triclinic CuSi2O4(OH) (space group P-1, #2) by r2SCAN+U+rVV10 -> average volume per atom 12.2 A^3/atom